DFT results

r2SCAN gives MgCdGe2P4 [I-4, tetragonal] a ΔEf of -0.29 eV per atom.
SevenNet-l3i5 (machine-learned potential) predicts that LiZr3 [Pmmn, orthorhombic] has a ΔEf of 0.13 eV per atom.
SCAN+rVV10 gives SrRhGeSi2 [I4mm, tetragonal] a ΔEf of -0.67 eV per atom.
rVV10 predicts that Pb2CdO2Cl2 [C2/m] has a ΔEf of -1.37 eV per atom.
r2SCAN+rVV10 predicts that Pt3Cd [P-6m2, hexagonal] has a ΔEf of -0.08 eV per atom.
r2SCAN+rVV10 gives K3Y2LuTe6 [C2/m, monoclinic] a ΔEf of -1.64 eV per atom.
PBEsol predicts that Ag2CuSbTe4 [I-42m, tetragonal] has a ΔEf of 0.03 eV per atom.
r2SCAN predicts that fergusonite LaNbO4 [C2/c] (remark: doubtful) has a ΔEf of -3.46 eV per atom.
r2SCAN+D3(BJ) gives Ag2RhO2F [P-3m1, trigonal] a ΔEf of -0.78 eV per atom.
WC predicts that LaBiIn2O6 [Imm2] (remark: doubtful: it includes the strain energy of another functional's geometry) has a ΔEf of -1.94 eV per atom.
TPSS predicts that Ta3NbV2C6 [P3m1] has a ΔEf of -0.61 eV per atom.
optB88-vdW gives Zn3PtGa4 [P4/mmm, tetragonal] (remark: doubtful: it includes the strain energy of another functional's geometry) a ΔEf of -0.03 eV per atom.